compound; system; theory; remark; adsorption energy before reaction (negative if bound) [eV]; reaction energy (from the separated reactants to the product) [eV]
Si₀.₅Ge₀.₅(100)-(2×1), with one Cl on each dimer atom; "etch step (*Ge)(*Si)GeCl2 + Cl(g) → (*Si)GeCl3 + *Ge• (Cl• breaking the Ge-Ge back bond; once the site has reacted with 1 Cl2), at a site where one Ge atom starts bonded to Cl at 2.18, Cl at 2.27, Si at 2.44, Ge at 2.53 Å, 1.22 nm² cell"; RPBE//r2SCAN+rVV10; "not checked against measurements; includes the strain of a crowded layer; one random arrangement of the alloy; without the halogen atom's spin-orbit coupling"; -0.20; -1.33